Computed values

clean (100) surface of silicon with p(2×2) ordering of buckled dimers, C atom (bonded to 3 H and O) of intact adsorbed MeOH, at a coverage of 0.85/nm² by r2SCAN ΔSCF on r2SCAN+rVV10 geometries (remark: less sure, as electrons probably drifted into a level that the hole pulls down) → C 1s XPS peak position on a binding-energy scale zeroed at the adsorbate-free surface's vacuum level and calibrated with one measured line 292.30 eV
pristine NiAl (110) facet, C atom (bonded to 3 H, and to Al and 2 Ni of the surface) of intact adsorbed CH3, at a coverage of 1.08/nm² by r2SCAN ΔSCF on r2SCAN+rVV10 geometries (remark: its lab check passed, but had no case like this) → C 1s core-level binding energy relative to EF (calibrated against one experimental peak) 284.04 eV
bare Ru(0001), C atom (bonded to 3 H and C; one of 2 alike) of intact adsorbed Ru(EtCp)2, coverage 0.99 per nm² by RPBE ΔSCF on r2SCAN+rVV10 geometries (remark: its lab check passed, but had no case like this; at best metastable, as a reacted form is lower) → C 1s core-level binding energy relative to EF (calibrated against one experimental peak) 284.99 eV
amorphous SiO2 with 4.1 OH per nm², C atom (in C3H6O; bonded to 3 H and C; C-C 1.52 Å) of reacted acetone (inserted into a surface Si-O bond), coverage 0.69 per nm² by PBEsol ΔSCF on r2SCAN+rVV10 geometries (remark: its lab check passed, but had no case like this; one small patch, and a learned potential made the glass; the surface is metastable, as it has a lower form; other products may be lower) → C 1s XPS peak position on a binding-energy scale zeroed at the adsorbate-free surface's vacuum level and calibrated with one measured line 290.71 eV
clean Mo(110), C atom (in C3H9Si; bonded to 3 H and Si) of reacted SiMe3Cl (split into C3H9Si (on Mo) and Cl (on Mo)), at a coverage of 0.89/nm² by RPBE ΔSCF on r2SCAN+rVV10 geometries (remark: its lab check passed, but had no case like this; other products may be lower) → C 1s core-level binding energy relative to EF (calibrated against one experimental peak) 283.86 eV
bare NiSi (010) substrate (Pnma axes, b < a, c), C atom (bonded to H and 2 C, and to Ni of the surface) of intact adsorbed thiophene, at a coverage of 0.89/nm² by PBEsol ΔSCF on r2SCAN+rVV10 geometries (remark: its lab check passed, but had no case like this; the thin slab distorts; the surface is metastable, as it has a lower form) → C 1s core-level binding energy relative to EF (calibrated against one experimental peak) 284.72 eV
(111)-oriented CoSi₂ with a bare surface ending in the atomic planes Si, Co, Si, C atom (bonded to 3 H and N) of intact adsorbed MeNH2, at a coverage of 0.91/nm² by RPBE ΔSCF on r2SCAN+rVV10 geometries (remark: its lab check passed, but had no case like this) → C 1s core-level binding energy relative to EF (calibrated against one experimental peak) 286.23 eV
clean surface of InGaZnO₄ in the amorphous phase, C atom (in CH3; bonded to 3 H, and to Ga of the surface) of reacted GaMe3 (split into C2H6Ga (on O) and CH3 (on Ga)), at a coverage of 0.86/nm² by r2SCAN ΔSCF on r2SCAN+rVV10 geometries (remark: its lab check passed, but had no case like this; one small patch, and a learned potential made the glass; other products may be lower) → C 1s XPS peak position on a binding-energy scale zeroed at the adsorbate-free surface's vacuum level and calibrated with one measured line 289.06 eV
bare TiSi₂ (001) substrate (C54 phase), C atom (in C3H9Si; bonded to 3 H and Si; one of 2 alike) of reacted SiMe3Cl (split into C3H9Si (on Si and Ti) and Cl (on Ti)), at a coverage of 0.64/nm² by PBEsol ΔSCF on r2SCAN+rVV10 geometries (remark: its lab check passed, but had no case like this; the thin slab distorts; the surface is metastable, as it has a lower form; other products may be lower) → C 1s core-level binding energy relative to EF (calibrated against one experimental peak) 284.40 eV
β-Si₃N₄(0001) termination carrying 6.0 NH₂ + 6.0 NH per nm², C atom (in a molecule with no bond to the surface; bonded to 3 H and C) of intact adsorbed acetic acid, at a coverage of 0.67/nm² by HSE06 ΔSCF on r2SCAN+rVV10 geometries (remark: its lab check passed, but had no case like this) → C 1s XPS peak position on a binding-energy scale zeroed at the adsorbate-free surface's vacuum level and calibrated with one measured line 289.72 eV
gaseous tetrakis(tert-butoxo)zirconium (Zr(OtBu)4), C atom (bonded to O and 3 C; one of 4 alike), isolated molecule by PBEsol ΔSCF on r2SCAN+rVV10 geometries (remark: its lab check passed, but lacked some of these elements) → C 1s core ionization energy (vacuum-level reference, calibrated using one measured peak) 291.79 eV, XPS chemical shift of C 1s vs. C bonded to 4 H in CH₄(g) 0.95 eV
pristine RuAl (110) facet, C atom (in C14H17Ru; bonded to 3 H and C; one of 2 alike) of reacted Ru(EtCp)2 (split into C14H17Ru (on Al and Ru) and H (on Ru)), at a coverage of 1.00/nm² by r2SCAN ΔSCF on r2SCAN+rVV10 geometries (remark: its lab check passed, but had no case like this; other products may be lower; the hole is probably overscreened in this small cell) → C 1s core-level binding energy relative to EF (calibrated against one experimental peak) 285.16 eV
clean Al(111), C atom (in C8H10O2Ru; bonded to 3 H and C; one of 2 alike) of the adsorbed product of the step Ru(dmbd)(CO)3 → Ru(dmbd)(CO)2* + CO* (dmbd = 2,3-dimethylbutadiene), at a coverage of 0.91/nm² by RPBE ΔSCF on r2SCAN+rVV10 geometries (remark: its lab check passed, but had no case like this; the product may have lower forms) → C 1s core-level binding energy relative to EF (calibrated against one experimental peak) 285.12 eV
bare Co(0001), C atom (bonded to 2 O and C) of intact adsorbed acetic acid, coverage 1.19 per nm² by PBEsol ΔSCF on r2SCAN+rVV10 geometries → C 1s core-level binding energy relative to EF (calibrated against one experimental peak) 287.49 eV
Ir(111), with a quarter layer of O in fcc hollows (2×2), C atom (in C5H5; bonded to H and 2 C, and to Ir of the surface; one of 5 alike) of the adsorbed product of the step RuCp2 → Ru(C5H5)* + C5H5*, coverage 0.98 per nm² by RPBE ΔSCF on r2SCAN+rVV10 geometries (remark: its lab check passed, but had no case like this; the product may have lower forms) → C 1s core-level binding energy relative to EF (calibrated against one experimental peak) 284.13 eV
a-Al₂O₃ with OH coverage of 7.2 nm⁻², C atom (bonded to 3 H and In; one of 3 alike) of intact adsorbed InMe3, at a coverage of 0.90/nm² by r2SCAN ΔSCF on r2SCAN+rVV10 geometries (remark: its lab check passed, but had no case like this; one small patch, and a learned potential made the glass; the surface is metastable, as it has a lower form; at best metastable, as a reacted form is lower; a bond of the surface opens) → C 1s XPS peak position on a binding-energy scale zeroed at the adsorbate-free surface's vacuum level and calibrated with one measured line 287.92 eV
fluorinated monoclinic HfO2(-111), with 18.3 F per nm², C atom (bonded to 3 H and C; one of 2 alike) of intact adsorbed acetylacetone (enol), coverage 0.76 per nm² by HSE06 ΔSCF on r2SCAN+rVV10 geometries (remark: its lab check passed, but had no case like this; the surface is metastable, as it has a lower form; a bond of the surface opens) → C 1s XPS peak position on a binding-energy scale zeroed at the adsorbate-free surface's vacuum level and calibrated with one measured line 292.43 eV
bare W(110), C atom (in C10H10Hf; bonded to H, 2 C and Hf, and to W of the surface) of reacted HfCp2Me2 (split into C10H10Hf (on W) and 2 × CH3 (on W)), coverage 0.88 per nm² by PBEsol ΔSCF on r2SCAN+rVV10 geometries (remark: its lab check passed, but had no case like this; other products may be lower) → C 1s core-level binding energy relative to EF (calibrated against one experimental peak) 284.71 eV
pristine AlN (10-10) facet, C atom (in C4H12NSi; bonded to 3 H and N; one of 2 alike) of reacted SiMe3(NMe2) (split into C4H12NSi (on Al and N) and CH3 (on Al)), at a coverage of 1.08/nm² by HSE06 ΔSCF on r2SCAN+rVV10 geometries (remark: its lab check passed, but had no case like this; other products may be lower) → C 1s XPS peak position on a binding-energy scale zeroed at the adsorbate-free surface's vacuum level and calibrated with one measured line 291.17 eV
clean Rh(111), C atom (bonded to 2 H and 2 C; one of 2 alike) of intact adsorbed Ru(EtCp)2, at a coverage of 1.01/nm² by RPBE ΔSCF on r2SCAN+rVV10 geometries (remark: its lab check passed, but had no case like this; partly dissociated, with a bond stretched by over 18%) → C 1s core-level binding energy relative to EF (calibrated against one experimental peak) 284.93 eV
gaseous 1-methylcyclopentadiene (MeCpH), C atom (bonded to 2 H and 2 C), single molecule in vacuum by RPBE ΔSCF on r2SCAN+rVV10 geometries → C 1s core ionization energy (vacuum-level reference, calibrated using one measured peak) 290.68 eV, XPS chemical shift of C 1s vs. C bonded to 4 H in CH₄(g) -0.16 eV
clean Cu(111), C atom (bonded to 2 H, C and Al, and to Cu of the surface) of intact adsorbed AlEt3, at a coverage of 1.14/nm² by PBEsol ΔSCF on r2SCAN+rVV10 geometries (remark: its lab check passed, but had no case like this) → C 1s core-level binding energy relative to EF (calibrated against one experimental peak) 283.73 eV
pristine MgO (100) facet, C atom (in C2H6N; bonded to 3 H and N; one of 2 alike) of the adsorbed product of the step SiMe3(NMe2) → SiMe3* + NMe2*, at a coverage of 0.71/nm² by r2SCAN ΔSCF on r2SCAN+rVV10 geometries (remark: its lab check passed, but had no case like this; the product may have lower forms) → C 1s XPS peak position on a binding-energy scale zeroed at the adsorbate-free surface's vacuum level and calibrated with one measured line 288.93 eV
gaseous (allyl)(cyclopentadienyl)palladium (PdCp(allyl)), C atom (bonded to 2 H, C and Pd; one of 2 alike), single molecule in vacuum by PBEsol ΔSCF on r2SCAN+rVV10 geometries (remark: its lab check passed, but lacked some of these elements) → C 1s core ionization energy (vacuum-level reference, calibrated using one measured peak) 290.06 eV, XPS chemical shift of C 1s vs. C bonded to 4 H in CH₄(g) -0.78 eV
gaseous N,N'-di-tert-butylacetamidine (HtBu-amd), C atom (bonded to 3 H and C; C-C 1.53 Å; the highest in binding energy of 3 such), single molecule in vacuum by r2SCAN ΔSCF on r2SCAN+rVV10 geometries → C 1s core ionization energy (vacuum-level reference, calibrated using one measured peak) 290.41 eV, XPS chemical shift of C 1s vs. C bonded to 4 H in CH₄(g) -0.43 eV, initial-state contribution to the C 1s core-level shift relative to C bonded to 4 H in gas-phase CH₄ 0.37 eV, final-state component ΔE_final of the C 1s shift from C bonded to 4 H in CH₄ gas -0.80 eV